ordered Hf₀.₅Zr₀.₅Rh (space group No. 38) | r2SCAN meta-GGA | ⟨V_Bader⟩(Hf) 13.8 Å^3 | ⟨V_Bader⟩(Zr) 13.6 Å^3 | ⟨V_Bader⟩(Rh) 21.8 Å^3
K₂TlPuBr₆ (space group No. 14) | r2SCAN+U | ⟨V_Bader⟩(K) 23.4 Å^3 | ⟨V_Bader⟩(Tl) 33.3 Å^3 | ⟨V_Bader⟩(Pu) 21.5 Å^3 | ⟨V_Bader⟩(Br) 44.4 Å^3
La₈CoRhPt₂ (space group No. 10) | r2SCAN meta-GGA | ⟨V_Bader⟩(La) 30.2 Å^3 | ⟨V_Bader⟩(Co) 29.8 Å^3 | ⟨V_Bader⟩(Rh) 37.2 Å^3 | ⟨V_Bader⟩(Pt) 40.0 Å^3
Te₇O₆F₃₀ (space group No. 2) | r2SCAN+rVV10 | ⟨V_Bader⟩(Te) 7.7 Å^3 | ⟨V_Bader⟩(O) 13.2 Å^3 | ⟨V_Bader⟩(F) 14.3 Å^3
LaGaSb₂ (space group No. 20) | r2SCAN+rVV10 | ⟨V_Bader⟩(La) 23.1 Å^3 | ⟨V_Bader⟩(Ga) 19.7 Å^3 | ⟨V_Bader⟩(Sb) 33.7 Å^3
V4Mo2Ga3C3 (space group C2/c) | r2SCAN meta-GGA | ⟨V_Bader⟩(V) 9.4 Å^3 | ⟨V_Bader⟩(Mo) 13.9 Å^3 | ⟨V_Bader⟩(Ga) 17.2 Å^3 | ⟨V_Bader⟩(C) 10.0 Å^3
La₄ScAg₃ (space group No. 47) | r2SCAN meta-GGA | ⟨V_Bader⟩(La) 27.1 Å^3 | ⟨V_Bader⟩(Sc) 24.7 Å^3 | ⟨V_Bader⟩(Ag) 31.5 Å^3
Y₂Mg₅ (space group No. 72) | r2SCAN meta-GGA | ⟨V_Bader⟩(Y) 23.8 Å^3 | ⟨V_Bader⟩(Mg) 27.2 Å^3